Au5Cl4Br (I4/mmm) by GGA-PBE (remark: doubtful: it relaxed to a cell whose proportions differ from the given one's by over 8%) -> E_form 0.14 eV per atom
fluorite-type SrCl₂ by GGA-PBEsol -> E_form -2.55 eV per atom [measured: formation enthalpy -829 kJ/mol (298 K)]
tetragonal ordered Mg₀.₁₂₅Cd₀.₁₂₅Zn₀.₇₅S (P-42m, #111) by PBE+D3(BJ) -> E_form -0.92 eV per atom
tetragonal ordered Ba₀.₅Sr₀.₅NbO₃ (P4/mmm, #123) by LDA -> E_form -3.46 eV per atom
rhombohedral CaZnPI (R3m, #160) by PET-MAD-S 1.6 (machine-learned potential) -> E_form -1.13 eV per atom
orthorhombic PbPd₃Se₄ (Pmmm, #47) by GGA-PBE -> E_form -0.20 eV per atom
tetragonal CaGa₂Se₄ (I-4, #82) by PBE+D3 (remark: doubtful: it includes the strain energy of another functional's geometry) -> E_form -0.99 eV per atom
L1₁-ordered PtCu by GGA-PBEsol -> E_form -0.15 eV per atom
tetragonal AgIn₂ (I4/mmm, #139), I4/mmm symmetry prior to optimization by PET-OMat-S (machine-learned potential) -> E_form 0.01 eV per atom
monoclinic CoPtNi₂ (P2/m, #10) by GGA-PBE -> E_form -0.03 eV per atom
orthorhombic Y₂ScTaO₇ (Cmmm, #65) by GGA-PBE -> E_form -3.25 eV per atom
monoclinic ordered W₀.₇₅Mo₀.₂₅Te₂ (Pm, #6) by r²SCAN (remark: doubtful: it includes the strain energy of another functional's geometry) -> E_form -0.12 eV per atom